Simulation summary

Crystal  Space group  Method  Remark  Net magnetic moment [μB/atom]
ZnGa2SiAs4  I-42m  r²SCAN  -  0.00
Mn2 Nb1 Ni9  P4/mmm, No. 123  r²SCAN  the magnetic order is undecided  0.93
Mg7MoBe8Si16P32  I-4  r²SCAN  -  0.00
Sc23Al40SbO96  C222  r²SCAN  -  0.00
Al2 Bi2 Te5  P-3m1, No. 164  rev-vdW-DF2  -  0.00
antifluorite Na2O  -  r²SCAN  -  0.00
Bi2W2O9  Pbcn  r²SCAN+rVV10  -  0.00
La3 Mo2 N6  I4/mmm, No. 139  r²SCAN  -  0.00
Co2 Fe1 Tb2  Immm, No. 71  r²SCAN  4f moments left out  0.00
RhSn3  Cmce  r²SCAN  -  0.00
I1 K1 Ni1 O6  P312, No. 149  r²SCAN+U  -  0.00
Fe1 S6 Ta3  P6322, No. 182  r²SCAN  -  0.00